r2SCAN predicts that Li2CaHfO4 (space group I-4m2) has a net moment of 0.00 μB/atom.

r2SCAN gives NaCu2Se2 (space group P42/m) a volume of 22.1 Å³/atom.

PBEsol gives La2PI2 (space group P-3m1) a rise of the phonon-limited resistivity with temperature at 300 K of 0.36 % per K.

r²SCAN+D4 gives WMoSe$_4$ (space group P$\bar{6}$m2) a net moment of 0.00 μB/atom.

PBEsol with the coupling to phonons gives Pd$_5$AlI$_2$ (space group I4/mmm) a Sommerfeld coefficient γ of 7.88 mJ/(mol K²).

r²SCAN's bands with HSE06's correction to the gap (with spin-orbit coupling) predicts that Cs$_2$Sn$_2$O$_3$ (space group R$\bar{3}$m) (temperature: 300, carriers: holes, doping: 19) has a calculated band gap with spin-orbit coupling of 1.61 eV.

r2SCAN predicts that Ba2ZrS4 (space group I4/mmm) has a mean electron mass of 0.30 m_e.

r²SCAN, from the optical spectrum predicts that Y$_2$Mg$_2$In (space group I4/mmm) has a plasma energy of the free electrons of 3.37 eV.